First-principles data

When the reaction SiH2Cl2(g) → SiH2Cl* + Cl* (dissociative adsorption; the two halves go to facing atoms of two dimer rows) at whichever two nearby dimer atoms give the lowest path (bare Ge and bare Ge) on bare germanium (001) wafer surface, 2×1 reconstructed (2.56 nm² simulation cell) is calculated with r2SCAN+rVV10 (remark: not checked against measurements), the ΔE_ads before reaction (negative if bound) is -0.53 eV and the reaction energy relative to the separated reactants is -1.17 eV.
When the etch step (*Si)2(*SiH)Ge(OH) + H2O(g) → (*Si)(*SiH)Ge(OH)2 + *SiH (H2O breaking the Ge-Si back bond) on Si0.5Ge0.5(100)-(2×1), with one H on each dimer atom (at the Ge that starts bonded to O at 1.81, Si at 2.40, Si at 2.42 and Si at 2.46 Å, whose 2.42 Å bond breaks, 1.22 nm² cell) is calculated with HSE06-D3(BJ)//r2SCAN+rVV10 (remark: not checked against measurements; one random arrangement of the alloy), the energy of adsorption before reaction (negative = favourable) is -0.46 eV and the reaction energy from separated reactants to product is 0.44 eV.
When the reaction O-H* + InMe3 → O-InMe2* + CH4 (first ligand exchange) on SiO2 (amorphous, OH coverage 4.1 nm⁻²) (computational cell spanning 1.45 nm^2) is calculated with r2SCAN+rVV10 (remark: not checked against measurements; one patch of a glass that a learned potential made), the pre-reaction adsorption energy (negative = energetically favorable) is -0.84 eV, the E_rxn (non-interacting reactants to non-interacting products) is -1.94 eV, the energy of reaction with all products still adsorbed, relative to the isolated reactants is -2.04 eV and the desorption energy E_des of the gaseous product is 0.10 eV.
We ran RPBE//r2SCAN+rVV10 on the etch step (*Si)2(*SiCl)SiCl + CF2(g) → (*Si)(*SiCl)SiCl-CF2-*Si (CF2 inserting into the Si-Si back bond) on silicon (100) surface in the 2×1 reconstruction with one chlorine atom at each end of every dimer (lateral cell size: 1.18 nm²) (remark: not checked against measurements) and found that its energy of adsorption before reaction (negative = favourable) is 0.06 eV and its reaction energy from separated reactants to product is -0.33 eV.
We ran RPBE//r2SCAN+rVV10 on the reaction C2H2(g) → C2H2* (addition to dangling bonds; one C atom bonds to each site) at two neighbouring atoms of a step's edge (bare Si and bare Si) on 4H-SiC(000-1) with single-bilayer steps and hydrogen passivation everywhere but the reaction site (2.62 nm² simulation cell) (remark: not checked against measurements; a structure isn't fully relaxed; its electronic state is in doubt) and found that its ΔE_ads before reaction (negative if bound) is 0.03 eV and its reaction energy relative to the separated reactants is -3.32 eV.
When the ligand transfer F* + Si(CH3)4 → CH3* + SiF(CH3)3, which hands CH3 to a top Hf atom (originally bonded to 6 F) on (100) facet of HfF4 (in-plane supercell area: 1.52 nm2) is calculated with HSE06-D3(BJ)//r2SCAN+rVV10 (remark: not checked against measurements), the adsorption energy of the reactant in the initial state, negative when bound is -0.57 eV, the energy of the separated products relative to the separated reactants is 0.63 eV, the energy of the adsorbed products relative to the separated reactants, before desorption is -0.31 eV and the desorption energy (E_des) of the gas-phase product is 0.94 eV.
We ran r2SCAN+rVV10 on the reaction N-H* + Hf(NMe2)4 → N-Hf(NMe2)3* + HNMe2 (first ligand exchange) on amorphous Si3N4 with 4.3 NH2 and 4.3 NH per nm² (1.16 nm² cell) (remark: not checked against measurements; a more strongly bound state lies off this path; one patch of a glass that a learned potential made) and found that its ΔE_ads before reaction (negative if bound) is -1.16 eV.